Within PW6B95-D3(BJ) on a saddle from the learned potential OrbMol-v2, the gas-phase oxidative addition Cu(hfac) + SiH2Cl2 → CuH(SiHCl2)(hfac) (hfac: hexafluoroacetylacetonate) (remark: not checked against measurements; DFT didn't confirm this saddle) is found to have a transition-state electronic energy relative to the separated reactants (triplet path, step 2 of 2) of 200.3 kJ/mol.

Within LAK on r²SCAN geometries, diamond (Fd-3m) with As on 3.12% of the C sites (5.5×10²¹ cm⁻³) (periodic array of neutral dopants, at the undoped r2SCAN lattice, no spin-orbit coupling) (remark: the same calculation in HSE06 missed its lab check; the Fermi level is uncertain) is found to have a Fermi level above the valence band edge of 4.952 eV.

Within r2SCAN, bcc W symmetric tilt Σ9 (221)/[1-10] GB with H solute (one solute atom per 0.90 nm²) (remark: not checked against measurements) is found to have a free-surface segregation energy from an interstitial site in bulk W (negative if bound) (solute at its most stable site on either fracture surface) of -1.99 eV.

Lithium diffusion by exchange with a vacancy in Mo₂C in Pbcn (on Mo's site, paired with a vacancy of Mo, axes a < c < b) was studied in PBEsol on r²SCAN geometries (remark: not checked against measurements; activation energies built on it missed their lab check), where its migration barrier (along [100]) equals 3.04 eV, its upper bound on the migration barrier (within the (010) plane) equals 3.17 eV, its upper bound on the migration barrier (in all three dimensions) equals 3.17 eV and its top of the highest hop in which the guest moves (above the lowest guest-vacancy pair) equals 1.39 eV.

Within HSE06, beryllium at the boron position next to a nitrogen vacancy (Be_B–V_N) in c-BN (charge -1, spin 1/2, about Cs symmetry, nucleus: B with 3 N at 1.54 to 1.57 Å, with the most spin) (remark: in a test radical the isotropic part was over 25% off the all-electron value) is found to have a principal ¹¹B hyperfine value (smallest in size) of 255 MHz, a principal ¹¹B hyperfine value (middle in size) of 257 MHz, a principal ¹¹B hyperfine value (largest in size) of 366 MHz and a core-polarization part of the isotropic ¹¹B hyperfine coupling of -47.0 MHz.

the reaction Ir(EtCp)(cod)* → Ir(cyclo[CCH2CH2CHCHCH2CH2CH])(EtCp)* + H* on Ir(111) precovered with 3.7 CO per nm² (1.61 nm² cell, cod: 1,5-cyclooctadiene) was studied in rev-vdW-DF2 (remark: this method missed its lab check on clean surfaces' barriers; any barrier to entering the layer is left out), where its energy of the transition state relative to the gas-phase reactant equals -0.88 eV.

Within r²SCAN on HSE06 geometries, chlorine at the oxygen position next to germanium at the zirconium position (Cl_O–Ge_Zr) in monoclinic ZrO₂ (charge 0, spin 1/2, on the O site with 3 Zr at a mean 2.09 Å, about C1 symmetry, nucleus: O with 3 Zr at 2.11 to 2.19 Å, 2.49 Å from the atom with the most spin) (remark: this charge is never the stable one) is found to have a quadrupole coupling eQVzz/h of ¹⁷O of -0.48 MHz and a net spin on the atom (in its Voronoi cell) of 0.049 electrons.

An O atom (bonded to 3 Ga; 3.33 Å from the defect) (the lower in coupling of 2 such) at an O vacancy holding one H (charge +1; as H on metal; the missing O was bonded to 3 Ga; nearest metals Ga at 1.8 Å, Ga at 2.1 Å, Ga at 2.4 Å, Ga at 3.2 Å and Ga at 3.5 Å) in am-Ga₂O₃ was studied in r2SCAN (remark: such values missed their lab check; a learned potential made the glass), where its quadrupole coupling C_Q of ¹⁷O equals 4.54 MHz and its field-gradient asymmetry η equals 0.37.

Within rev-vdW-DF2, the reaction Co(CO)₄* → Co(CO)₃* + CO* on Al/Co-terminated CoAl(110) precovered with 3.3 C₂H₅ per nm² (0.91 nm² cell) (remark: this method missed its lab check on clean surfaces' barriers; the barrier may be too high, as the path starts above the reactants' lowest state) is found to have an energy of the transition state relative to the gas-phase reactant of -3.22 eV.

Within r²SCAN with semicore states, a Zn atom (bonded to 4 O at 1.88 to 2.11 Å) in amorphous InGaZnO_x (In/Ga/Zn molar ratio 1/4/1) (defect-free, quenched sample 8) (remark: such values missed their lab check; a learned potential made the glass; the sign means little, as η is near 1) is found to have a quadrupole coupling C_Q of ⁶⁷Zn of 20.1 MHz.

Within r²SCAN+rVV10, a shorted capacitor of tetragonal (P4mm) KNbO3 (001) between Ag(001) electrodes (17 cation planes thick, ending in NbO2, fcc Ag strained to fit the film, started as one domain, polarity named as it started, planes counted from the interface that the polarization points away from) (remark: not checked against measurements; the film split into two opposed domains, so its polarization and field are only means) is found to have a mean cation Bader charge in cation plane 7 of 2.82 e, a mean cation Bader charge in cation plane 8 of 0.83 e, a mean cation Bader charge in cation plane 9 of 2.80 e, a mean cation Bader charge in cation plane 10 of 0.83 e, a mean cation Bader charge in cation plane 11 of 2.80 e and a mean cation Bader charge in cation plane 12 of 0.83 e.

Within r²SCAN+rVV10, an Y monomer on Zn(0001) is found to have a distance to the nearest Zn atom (at the easiest hop's saddle) of 2.80 Å, a height above the clean surface's outermost atom (at the easiest hop's saddle) of 2.16 Å, a Bader charge (at the easiest hop's saddle) of 1.16 e and a magnitude of its Hirshfeld spin moment (at the easiest hop's saddle) of 0.19 μB.

Within HSE06, oxygen at the phosphorus position next to tellurium at the phosphorus position (O_P–Te_P) in GaP (charge +1, spin 1/2, about C1 symmetry, nucleus: Ga with 1 O at 1.95 Å, 2 P at 2.34 to 2.37 Å and 1 Te at 2.67 Å, 3.76 Å from the atom with the most spin) (remark: this charge is never the stable one) is found to have a net spin on the atom (in its Voronoi cell) of 0.035 electrons, a net s spin on the atom (in its PAW sphere) of 0.007 electrons, a net p spin on the atom (in its PAW sphere) of 0.011 electrons and a net d spin on the atom (in its PAW sphere) of 0.001 electrons.

Within DD-PBE0 on HSE06 geometries, tungsten at the titanium position (W_Ti) in rutile (TiO₂) (charge 0, spin 1, about Cs symmetry, nucleus: Ti with 6 O at 1.93 to 2.00 Å, 3.56 Å from the atom with the most spin) (remark: hardly checked against measurements for such a metal; much of the isotropic part may be the PAW potential's error; the orbital term is left out, and may be large) is found to have an isotropic ⁴⁷Ti hyperfine coupling a of -5.91 MHz.

Within r²SCAN on r²SCAN+rVV10 geometries, a free-standing (001) slab of antipolar orthorhombic (Pbca) Hf₀.₅Zr₀.₅O₂ with 6 cation layers (indexed on a 10.0 × 5.2 × 5.1 Å cell, Hf and Zr in alternate planes, bare, doped with 1 Ti for Hf per 53 Å² cell, dopants in the middle layers) (remark: not checked against measurements) is found to have a solution energy (taking up rutile TiO2 and giving off monoclinic HfO2) of 0.475 eV per Ti and a magnitude of the change on doping in the vacuum-level step of 0.01 eV.

the first transition state in the aqueous cleavage of the Si-H bond of Si(CH3)3-H (a cluster model of hydrogen-rich SiC or SiCO) by OH⁻ (3 further explicit waters, etchant at 1 mol/L, associative path; at this point: Si-O forms) was studied in B3LYP-D4/C-PCM, where its Si-H distance (bond to the leaving group) equals 1.563 Å, its magnitude of the imaginary frequency equals 142 cm-1, its Si-O distance (forming bond) equals 2.337 Å and its angle between the forming bond and the bond to the leaving group equals 176 degrees.

Within HSE06 ΔSCF, an N atom (bonded to 3 Ga at 1.84 to 1.85 Å; 2.1 Å from the defect's centre; 6.1 Å into the GaN from the interface at the N face (000-1) of GaN) at a Ga vacancy (charge -3; 6.1 Å into the GaN from the interface at the Ga face (0001) of GaN) in a stack of Al2O3 on GaN(0001) (remark: atoms' shifts narrowly missed their lab check; one small model of the interface; the glass has partly ordered) is found to have a core-level N 1s binding-energy shift (relative to the mean line inside the GaN without the defect) of -2.44 eV.

Fluorine at the oxygen position next to tantalum at the hafnium position (F_O–Ta_Hf) in ordered Hf₀.₅Zr₀.₅O₂ in Pc (an ordered alloy, in its lowest form at each charge) was studied in r2SCAN (remark: not checked against measurements), where its relaxation volume (charge -2, Fermi level at the valence band top) equals 3.7 Å³, its relaxation volume (charge -2, Fermi level at the conduction band bottom) equals -0.4 Å³, its slope of the formation energy with tensile biaxial strain in the (001) plane (charge -2, Fermi level at the valence band top) equals 10 meV/% and its slope of the formation energy with tensile strain under uniaxial stress along [100] (charge -2, Fermi level at the valence band top) equals 67 meV/%.

Within DD-r²SCAN, tungsten at the aluminum position (W_Al) in α-Al₂O₃ in R-3c (net spin 0 μB at charge -3 and 1 μB at charge -4) (remark: one charge is never the lowest (negative U); a lower electronic state was found; an unsure charge correction; one vibration describes it poorly; a lower state was found; from an extrapolated curve; such values missed their lab check) is found to have a Huang Rhys factor (charge -4, from the geometry of charge -3) of 56.

Within PBE0-D3(BJ)//ωB97X-D3(BJ), the initial complex of Al(C₂H₅)₂(CH₃) with Zn(C₂H₅)₂ on the gas-phase ligand-exchange pathway to Al(C₂H₅)₃ + Zn(C₂H₅)(CH₃) (singlet) (remark: not checked against measurements) is found to have an enthalpy at 298 K relative to the separated reactants of -47.8 kJ/mol.

Within HISS, a Si vacancy near the interface of HfO2/SiO2 on Si(110) (4.4 Å into the Si from interface 4, the lower (110) face of Si against SiO2, at a site bonded to 4 Si, Fermi level at the VBM of Si, against Si) (remark: one site in one model; not checked against measurements) is found to have a formation energy (charge +2) of 4.32 eV, a formation energy (charge +1) of 3.99 eV, a formation energy (charge -1) of 5.26 eV and a formation energy (charge -2) of 6.77 eV.

An O atom (bonded to 1 In and 2 Ga; 3.22 Å from the defect) at interstitial H (charge -1; as a hydroxyl; nearest metals Ga at 2.4 Å, Ga at 2.5 Å, Ga at 2.7 Å, Ga at 2.8 Å and In at 3.2 Å) in indium gallium oxide (amorphous, 1 In per 2 Ga) was studied in r2SCAN (remark: such values missed their lab check; a learned potential made the glass; it may ionize in a larger cell; metals trap two of the electrons, and in HSE06 such forms are almost never as stable as charge +1), where its quadrupole coupling C_Q of ¹⁷O equals 5.30 MHz and its field-gradient asymmetry η equals 0.35.

The reaction H* + H* → H2(g) (recombinative desorption) at a threefold atom at the trench's edge and the dimer atom that it bears (In-H and As-H) on otherwise adsorbate-free β2(2×4) InAs(001) (2.96 nm² cell) was studied in transition-state theory on rev-vdW-DF2//r²SCAN+rVV10 (remark: r2SCAN+rVV10 missed its lab check on barriers), where its log10 of the rate constant of crossing the barrier in s⁻¹ (400 °C) equals 3.7, its log10 of the rate constant of crossing the barrier in s⁻¹ (550 °C) equals 5.5 and its log10 of the rate constant of crossing the barrier in s⁻¹ (700 °C) equals 6.7.

Within HSE06 on r²SCAN geometries, an O atom (bonded to 3 In and 1 Ga; 3.00 Å from the defect) at interstitial H (charge -1; as a hydroxyl; nearest metals In at 2.3 Å, In at 2.4 Å, In at 2.7 Å, In at 2.9 Å and In at 2.9 Å) in indium gallium oxide (amorphous, 3 In per 1 Ga) (remark: such values missed their lab check; a learned potential made the glass; metals trap two of the electrons, and in HSE06 such forms are almost never as stable as charge +1) is found to have a quadrupole coupling C_Q of ¹⁷O of -1.99 MHz.